DFT results

We ran r2SCAN with HSE06 band edges on interstitial Au in monoclinic HfO2 in P21/c (remark: a further charge may be stable; a lower state may be missing; the carriers may be the host's own) and found that its highest stable charge state is 3 e and its lower limit of the stable charge states is -1 e. When a Zn atom (bonded to 4 O; 3.89 Å from the defect) at an O vacancy (charge 0; the missing O was bonded to 1 In and 3 Zn; nearest metals Zn at 1.6 Å, Zn at 1.8 Å, In at 1.9 Å, Zn at 2.5 Å and Ga at 3.3 Å) in amorphous InGaZnO4 is calculated with r²SCAN (remark: such values missed their lab check; a learned potential made the glass; the sign means little, as η is near 1), the zinc-67 quadrupolar coupling C_Q is -24.8 MHz and the EFG asymmetry parameter η is 0.91. When an O atom (bonded to 3 In; to 3 In and 1 Zn without the defect; 2.46 Å from the defect) at an O vacancy holding one H (charge -1; as H on metal; the missing O was bonded to 2 In and 1 Ga; nearest metals Ga at 1.8 Å, In at 2.2 Å, In at 2.4 Å, Ga at 3.4 Å and Zn at 3.5 Å) in amorphous multicomponent oxide with In, Ga and Zn cations in a mole ratio of 3:1:2 is calculated with r²SCAN (remark: not checked against measurements; a learned potential made the glass; it may ionize in a larger cell; metals trap two of the electrons, and in HSE06 such forms are almost never as stable as charge +1; without the cell's charged background, about 0.2 eV higher per unit of positive charge; with the core hole its sign may differ), the initial-state O 1s core-level shift (CLS) from the mean O binding energy in the defect-free film is -0.40 eV and the initial-state contribution to the O 1s binding energy shift, referenced to the same atom with no defect present is 0.11 eV. We ran r²SCAN on the Si-N pair (Si on Al's site and interstitial N) in Al in Fm-3m (108-site supercell, 1.78 Å apart, sharing no host neighbours, N beside 3 Al) and found that its change in total relaxation volume on association of the two defects is -1.5 Å³, its largest shift in position of any host atom is 0.11 angstrom, its Si Bader charge is -0.67 e, its minimum Si-Al distance is 2.69 angstrom, its offset Δr(Si) from the lattice site is 0.18 angstrom and its N Bader charge is -2.44 e.